r²SCAN+rVV10 predicts that P2/c ZnWO4(010) on P3221 SiO2(01-11) has a work of separation of 0.640 J/m^2, a shortest distance across the interface of 1.66 Å and an interfacial dipole shift of -0.795 eV.
r²SCAN+rVV10 gives F-43m BAs(110) on Fm-3m CaF2(111) a work of separation of 0.628 J/m^2, a shortest distance across the interface of 1.47 Å and an interfacial dipole shift of 1.92 eV.